DFT results

At the r2SCAN meta-GGA level, YOsGa2 (Cmcm) shows a density of 9.46 g/cm³, an energy above competing phases of 122 meV/atom, a cohesive energy of 4.94 eV/atom and a states at Fermi level of 0.67 per eV per atom. According to DFT (PBE), Cd1 Cl2 Hg2 Se2 (Ibam, orthorhombic) (spin polarization neglected) has a density of 5.68 g/cm³ and a cohesive energy of 1.88 eV/atom. According to r²SCAN+D4, H6 Si2 Te1 (Pnn2, orthorhombic) has a density of 2.10 g/cm³ and an energy above competing phases of 8 meV/atom. At the r2SCAN meta-GGA level, Hf1 S1 Si1 (P4/nmm, tetragonal) shows a density of 7.94 g/cm³, a cohesive energy of 5.92 eV/atom and a states at Fermi level of 0.116 per eV per atom. According to r2SCAN meta-GGA, Mo1 P6 (Cmmm, orthorhombic) has a density of 3.92 g/cm³, an energy above competing phases of 165 meV/atom, a cohesive energy of 3.82 eV/atom and a states at Fermi level of 0.25 per eV per atom. At the r²SCAN+rVV10 level, Ag2 Ni1 O2 (C2/m, monoclinic) shows a density of 8.65 g/cm³, an energy above competing phases of 25 meV/atom, a cohesive energy of 4.04 eV/atom and a states at Fermi level of 0.32 per eV per atom. According to r2SCAN meta-GGA, S4 Sb1 Tl3 (P-1, triclinic) has a density of 6.17 g/cm³, an energy above competing phases of -15 meV/atom and a cohesive energy of 2.97 eV/atom. When S4 Sb1 Tl3 (P1) is measured, the density is 6.45 g/cm³ (X-ray density, X-ray diffraction). At the rev-vdW-DF2 level, Li2 P2 Zr1 (P-3m1, trigonal) shows a density of 3.30 g/cm³, an energy above competing phases of 4 meV/atom and a states at Fermi level of 0.09 per eV per atom.